W3Mo (space group Cmmm), Zr substituting for W (site 4 of 4), 16.7% Zr | DFT (PBE) | D(E) averaged from about 0.4 eV below to about 0.4 eV above E$_F$ 0.590 states/eV per atom
In$_2$ScSbSe$_3$Te$_3$ (space group Imm2) | rSCAN | D(E) averaged from about 0.4 eV below to about 0.4 eV above E$_F$ 0.395 states/eV per atom
CdHfRe$_2$Fe$_2$ (space group Pm) | DFT (PBEsol) | D(E) averaged from about 0.4 eV below to about 0.4 eV above E$_F$ 0.913 states/eV per atom | electron spin polarization in an energy window around E$_F$ -3.04 % | highest spin moment of any atom 1.657 Bohr magnetons
TaWMo$_2$N$_4$ (space group P2/m) | DFT (PBEsol) | D(E) averaged from about 0.4 eV below to about 0.4 eV above E$_F$ 0.424 states/eV per atom
β-BaZn$_2$As$_2$ (space group I4/mmm), neutral As antisite on the Zn site, 25-atom simulation cell | DFT (r2SCAN) | D(E) averaged from about 0.4 eV below to about 0.4 eV above E$_F$ 0.158 states/eV per atom
Al$_3$N$_2$As (space group Cm) | DFT (PBE) | D(E) averaged from about 0.4 eV below to about 0.4 eV above E$_F$ 0.138 states/eV per atom
NbWSe$_2$Te$_2$ (space group P$\bar{6}$m2), In-on-W substitution, site fraction 1/4 | vdW-DF-C09 | D(E) averaged from about 0.4 eV below to about 0.4 eV above E$_F$ 0.636 states/eV per atom
VOBr, Cl-on-O substitution in a sheet, dopant: Cl, 25% | DFT (PBEsol) | D(E) averaged from about 0.4 eV below to about 0.4 eV above E$_F$ 0.641 states/eV per atom | electron spin polarization in an energy window around E$_F$ 85.74 % | total spin moment m$_s$ of the cell 9 Bohr magnetons | highest spin moment of any atom 1.755 Bohr magnetons